First-principles data

According to PET-OMat-S (machine-learned potential), zircon-type LuVO4 (space group I41/amd) has a highest zone-centre vibration of the computed cell of 879.0 cm⁻¹.

At the DFT-PBEsol level, YScAl<sub>2</sub>N<sub>4</sub> (space group Pmm2, no. 25) (remark: doubtful) shows a mean electronic relative permittivity of 8.331 and a long-wavelength refractive index (mean over directions) of 2.886.

At the DFT-PBEsol level, Nb<sub>4</sub>CN<sub>3</sub> (space group Pm-3m, no. 221) (remark: doubtful: it includes the strain energy of another functional's geometry) shows an energy of mixing from NbC and NbN in the Fm-3m structure of -2.537 meV/atom.

At the DFT-PBE level, neutral H at an interstitial site in L12 MnZn<sub>3</sub> (32-atom cell) (remark: not the ground state) shows a largest shift of a host atom of 0.120 Å.

According to DFT-HSE06, S substituting for I in a sheet of CdI2 (under +1% of biaxial strain in its plane, 12.5% S) (remark: doubtful) has an electron affinity of 5.88 eV.

According to HSE06@PBE, the (10-10) surface of wurtzite AlP (space group P63mc) (16.7 Å film) has an electron affinity of 3.60 eV.

According to DFT-PBEsol, the (1 1 0) surface of germanium diselenide (space group Pa-3, no. 205) (9.6 Å film) has an ionization potential of 4.55 eV.

At the DFT-PBE level, neutral As on the Al site (site 2 of 4) in ordered Ga<sub>0.2</sub>Al<sub>0.8</sub>As<sub>0.6</sub>Sb<sub>0.4</sub> (space group Cm, no. 8) (30-atom cell) shows a mean outward shift of the defect site's first shell of neighbours of 0.128 Å and a largest shift of a host atom of 0.161 Å.